{"compound": "aluminum (110) surface, bare before adsorption, with 1.1 × 10¹⁴ S atoms/cm² adsorbed", "system": "reaction 1/2 S2(g) → S(surface), 0.90 nm² supercell", "method": "rev-vdW-DF2//r2SCAN+rVV10", "remark": "r2SCAN+rVV10 missed its lab check", "mean reaction energy between zero coverage and this coverage [eV]": -2.44}
{"compound": "copper (110) surface, bare before adsorption, with 5.6 × 10¹⁴ F atoms/cm² adsorbed", "system": "reaction F(g) → F(surface), 0.72 nm² supercell", "method": "r2SCAN+rVV10", "remark": "this method missed its lab check", "mean reaction energy between zero coverage and this coverage [eV]": -4.29}